First-principles data

| Crystal | Symmetry | Case | Functional | Remark | Result |
|---|---|---|---|---|---|
| NiAl (CsCl structure) Σ3 (112)[1-10] STGB containing Mn substituted for Ni | - | 4.98 solute atoms per nm² | r²SCAN + Landauer transport | this method missed its lab check on pure metals' clean boundaries; what a magnetic solute adds depends strongly on the functional; may not be converged | impurity-induced excess boundary resistance (resistance × area) 0.344 fΩ m²; RA 0.635 fΩ m²; mean electron reflectance 40.0 %; areal Landauer conductance 0.6295 ×10¹⁵ S/m² |
| third transition state in the aqueous oxidation of the Ge-Ge bond of GeF3-GeH3 (a cluster model of germanium) by HO2⁻ | - | 3 further explicit waters, etchant at 1 mol/L, multistep oxidation; at this point: Ge-O breaks and 2 H transfers | B3LYP-D4/C-PCM | - | Ge–Ge_LG distance (LG: leaving group) 2.457 Å; abs(ν_imag) 605 cm⁻¹ |
| O vacancy with one H inside, in amorphous InZnO (cation ratio In:Zn = 5:1) | - | charge -1, with H bonded to In at 1.84 Å, In at 2.18 Å, and 2.62 Å from the nearest O | r2SCAN | a learned potential made the glass; this method's wavenumbers just missed their lab check | frequency of the highest harmonic H mode 1438 cm⁻¹; QB(H) -0.49 e |
| silicon (100)-(2×1) with a single hydrogen on each dimer atom | - | etch step H2O2(g) → H2O (near the surface, with no covalent bond to it) + O (on its neighbour Si and the site's own Si), with the surface's Si-Si (the named bond) parted (the first reaction of H2O2 near the Si-Si back bond of (*Si)2Si(OH)2; once the site has reacted with 1 H2O), 1.18 nm² cell | r²SCAN+rVV10 | - | O-O interatomic distance at the saddle point, a bond the reaction breaks 1.64 Å; lower-bound estimate of the imaginary harmonic frequency at the transition state 363 cm⁻¹ |
| amorphous In-Ga oxide (In:Ga = 2:1) | - | In atom (neighbours O at 2.09, 2.09, 2.13, 2.20, 2.37 and 2.38 Å; nearest metal Ga at 3.25 Å; 2.84 Å from the defect) at interstitial H (charge 0; as H on metal; nearest metals In at 2.1 Å, Ga at 2.7 Å, In at 2.8 Å, In at 3.2 Å and Ga at 3.2 Å) | r2SCAN | a learned potential made the glass; the structure isn't a minimum in HSE06; this form is never the stable one in HSE06 | Ns↑ − Ns↓ in the atom's PAW sphere -0.002 electrons; p contribution to the atom's net spin in its projector augmented-wave (PAW) sphere 0.000 electrons; nd↑ − nd↓ in the atom's PAW sphere 0.002 electrons |
| a-Al2O3 (7.2 OH/nm²) | - | reaction C6H6N* + H2O → aniline + OH* at a full inhibitor layer of aniline (bound by aniline + OH* → C6H6N* + H2O; 4.5 per nm²), 1.11 nm² cell, gas at 10 Pa | transition-state theory on optB88-vdW//r²SCAN+rVV10 | r2SCAN+rVV10 missed its lab check on layers' densities and losses; a higher saddle may lie on the way; one patch of a glass that a learned potential made; the loss may only thin the layer; the slab has a lower form | base-10 logarithm of the per-site net rate in s⁻¹ at 150 °C, assuming no competing reactions -3.3; base-10 logarithm of the per-site net rate in s⁻¹ at 250 °C, assuming no competing reactions -2.5; base-10 logarithm of the per-site net rate in s⁻¹ at 350 °C, assuming no competing reactions -2.0; base-10 logarithm of the per-site net rate in s⁻¹ at 450 °C, assuming no competing reactions -1.6 |
| Sb-substituted polar orthorhombic ZrO2 with Sb on 12.5% of cation sites and 3.12% of the O sites vacant to compensate it | - | stress-free, one quasi-random Zr28Sb4O62 cell, uniform polarization reversal with oxygen crossing the cation planes, through Pbcm | LDA | the same calculation in r2SCAN+rVV10 missed its lab check; real films switch at far lower fields | intrinsic switching field from the maximum slope of the energy path, forward 13.9 MV/cm; intrinsic coercive field from max. dE/dP along the path, backward switching 12.4 MV/cm |
| TaN | P-6m2 | WC-type structure, under a constant hydrostatic pressure of 4 GPa, in tension along [2-1-10], other stresses relaxed, stress and strain counted from the hydrostatic state | r2SCAN | - | enthalpy per atom at 1% tensile strain relative to zero strain 2.0 meV/atom; enthalpy per atom at 2.5% tensile strain relative to zero strain 12.1 meV/atom; enthalpy per atom at 5% tensile strain relative to zero strain 46.4 meV/atom; enthalpy per atom at 7.5% tensile strain relative to zero strain 99.7 meV/atom; enthalpy per atom at 10% tensile strain relative to zero strain 168.2 meV/atom; enthalpy per atom at 12.5% tensile strain relative to zero strain 249.0 meV/atom |
| alpha-Si3N4 | - | substitutional In impurity at the Si site (InSi), on the 6c site with 4 N neighbours at a mean 1.74 Å | r²SCAN with HSE06 band edges + a polaron self-interaction correction | a charge may not be stable; the host's gap may be too narrow; this method missed its lab check | acceptor ionization energy (1-/0) 1.00 eV; charge-state transition level (1-/0) under the CBM 5.13 eV |
| SiO2(101) (α-cristobalite, 4.9 single silanols/nm²) | - | band of the torsion of OH bonded to Si (mixed with the Si-O stretch of OH bonded to Hf and Si; bend of OH bonded to Hf; one mode per cell) at the reacting site after the step O-HfCl3* + H2O → O-HfCl2(OH)* + HCl (earlier: HfCl4 binds at O-H and loses Cl as HCl), 1.6 nm² cell | r²SCAN+rVV10 | the product may have lower forms | portion of the band attributable to the stated motion 31 % |
| clean (0001) facet of Ru | - | tricarbonyl(1,3-cyclohexadiene)ruthenium adsorbed on a full inhibitor layer of pyridine (bound by pyridine → pyridine*; 2.5 per nm²), less one molecule per cell,, 1.57 nm² cell | transition-state theory on rev-vdW-DF2//r²SCAN+rVV10 | not checked against measurements; with estimated vibrations | activation energy for molecular desorption from the Arrhenius equation at 250 °C 3.41 eV; decadic logarithm of the molecular desorption rate constant in s⁻¹ at 150 °C -19.7; decadic logarithm of the molecular desorption rate constant in s⁻¹ at 250 °C -11.9; decadic logarithm of the molecular desorption rate constant in s⁻¹ at 350 °C -6.7 |
| the gas-phase reaction SiMe3(OMe) + H2O → SiMe2(OH)(OMe) + CH4 | - | - | ωB97M(2)//PBE0-D3(BJ) | - | ΔH(298 K) of reaction -114.3 kJ mol⁻¹ |
| reaction Mo(N(CH3)2)* → Mo(CH3NCH2)* + H* on Mo(110) | - | - | rev-vdW-DF2 | this method puts whole depositions too far uphill | reaction energy at infinite separation of the adsorbed species -0.77 eV |
| the aqueous oxidation of the Si-H bond of Si(SiH3)3-H (a cluster model of silicon) by H2O2 with HCl | - | 3 further explicit waters, etchant at 1 mol/L, its parts already together, one-step oxidation | ωB97M-V/C-PCM//B3LYP-D4 | this method missed its lab check; the change with temperature is unreliable; probably too high, as this functional overestimates saddles with a long O-O bond | log10 of the pseudo-first-order Eyring rate constant per bond in s⁻¹ at 80 °C and 1 mol/L preassociated etchant -9.0 |
| HfSiO4 | I41/amd | vacancy of Hf next to a vacancy of O, in its lowest form at each charge | DD-r²SCAN | not checked against measurements | charge-state transition level (3-/2-) referenced to the VBM 5.42 eV; pressure coefficient of ε(-2/-3) − EV -5 meV/GPa; pressure derivative of the (-2/-3) level depth below the conduction-band minimum 29 meV/GPa |
| 1.3×10²¹ cm⁻³ Al-doped SiC (polytype 4H, P63mc, C-site dopant fraction 2.78%) | - | periodic array of neutral dopants, site beside 4 Si (quasi-cubic), at the undoped r2SCAN lattice, site symmetry 3m, no spin-orbit coupling | HSE06 on r²SCAN geometries | not checked against measurements; another form is close in energy, and other methods may prefer it | calculated mean energy of the second-lowest majority-spin impurity band in the gap (above the valence band edge) 1.32 eV; calculated bottom of the second-lowest majority-spin impurity band in the gap (above the valence band edge) 1.06 eV; calculated top of the second-lowest majority-spin impurity band in the gap (above the valence band edge) 1.56 eV; filling of the second-lowest majority-spin impurity band in the gap 100 %; share on Al of the second-lowest majority-spin impurity band in the gap 20 %; fraction of the second-lowest majority-spin in-gap impurity band localized on the neighbors of Al 30 % |
| InGaZnO4 in a low-density amorphous state at 5.53 g/cm³ | - | H atom (neighbours Zn at 1.68 Å (which has 2 O), Ga at 1.73 Å (3 O); nearest O at 2.58 and 2.59 Å) at an O vacancy holding two H (charge +1; as two H on metals; the missing O was bonded to 1 Ga and 2 Zn; nearest metals Zn at 1.8 Å, Ga at 2.2 Å, Zn at 2.5 Å, Zn at 3.3 Å and Ga at 3.7 Å) | HSE06 on r²SCAN geometries | a learned potential made the glass; the structure isn't a minimum in HSE06; this form is never the stable one in HSE06 | isotropic hyperfine constant A_iso of ¹H 285 MHz; principal ¹H hyperfine coupling constant of least magnitude 282 MHz; ¹H hyperfine coupling tensor principal component (intermediate in magnitude) 283 MHz; ¹H HFCC (largest-magnitude principal component) 289 MHz |
| bare Ir(100) following hydrogen adsorption, 13.6 × 10¹⁴ cm⁻² H added | - | removal of one surface atom as Ir(g), 1.18 nm² cell | RPBE//r²SCAN+rVV10 | not checked against measurements; an upper bound | energy of removal at the most favourable site found, using surface ligands where any are needed 7.43 eV |
| ZrSi2 | Cmcm, #63 | substitutional Cl impurity at the Si site (ClSi), the 4c Si site whose nearest neighbor is Si at 2.39 Å | r2SCAN | not checked against measurements | E_f − E_f,min for Cl sites, Zr-rich limit bounded by zero native defect formation energy 0.13 eV; E_f − E_f,min for Cl sites, Si-rich limit bounded by zero native defect formation energy 0.13 eV; formation energy relative to the most stable Cl site, at the midpoint of the chemical potential range 0.13 eV |
| Wulff shape of monoclinic (P21/c) Hf0.5Zr0.5O2 | - | with water at a chemical potential of -1.0 eV from a free molecule's energy at 0 K, built from the faces (-101), (-111), (001), (010), (011), (100), (101), (110), (111) | r²SCAN+rVV10 | not checked against measurements | area share of the (011) faces 14 %; area share of the (110) faces 22 %; area share of the (101) faces 0.0 % |
| NbSi2 | P6222 | Ti on Si's site | r2SCAN | not checked against measurements | E_f − E_f,min for Ti sites, Nb-rich limit bounded by zero native defect formation energy 0.00 eV; E_f − E_f,min for Ti sites, Si-rich limit bounded by zero native defect formation energy 5.78 eV; formation energy relative to the most stable Ti site, at the midpoint of the chemical potential range 2.37 eV |
| hydroxylated m-ZrO2(-111) slab carrying 4.5 bridging OH per nm² | - | bis(ethylcyclopentadienyl)ruthenium adsorbed on a full inhibitor layer of butanethiol (bound by BuSH + OH* → C4H9S* + H2O; 3.0 per nm²), 1.33 nm² cell | HSE06-D3(BJ)//r²SCAN+rVV10 | not checked against measurements | molecular adsorption energy (negative if bound) -0.91 eV |
| non-crystalline In-Zn oxide of metal composition In:Zn = 1:1 | - | In atom (bonded to 5 O and 1 H; to 5 O without the defect; 2.36 Å from the defect) at an O vacancy holding one H (charge +1; as H on metal; the missing O was bonded to 4 In; nearest metals In at 2.1 Å, In at 2.2 Å, In at 2.2 Å, In at 2.4 Å and Zn at 3.5 Å) | r2SCAN | not checked against measurements; a learned potential made the glass; without the cell's charged background, about 0.2 eV higher per unit of positive charge; with the core hole its sign may differ | initial-state ΔBE(In 1s) vs. the In mean in the defect-free film 0.08 eV; defect-induced initial-state shift in the In 1s binding energy of the same atom 0.28 eV |
| porous organosilicate glass (SiCOH) with two methyl groups to three Si (modelled as Si27C18O45H54) | - | reaction Si-O + NH3 → Si-NH2 + H-O of one molecule with one Si-O bond, at one 1.63 Å bond picked as typical, with the attacked Si bonded to 4 O, and the leaving O to 2 Si at an angle of 137° to the bond, in the product | r²SCAN+rVV10 | the glass is a bond-switching model | interatomic distance from the attacked Si center to the leaving-group O 3.78 Å; internuclear distance r between the attacked silicon and the nitrogen of the attacking molecule 1.73 Å; distance between the N of the molecule and the transferred H 1.56 Å; d(O_leaving–H_transferred) 1.02 Å |